{"compound": "hexagonal ZnS", "space_group": "P63mc", "system": "+2.4% strain applied along the [11-20] axis", "experiment": "unstrained ZnS (α, P63mc): density 4.087 g/cm³", "method": "DFT-r2SCAN", "lattice parameter a [Å]": 3.803, "unit-cell edge length c [Å]": 43.38, "calculated density [g/cm3]": 4.100, "mean distance to the closest neighbouring atom [Å]": 2.334, "minimum distance from S to its nearest neighbors [Å]": 2.331, "longest S bond length in the first coordination shell [Å]": 2.349}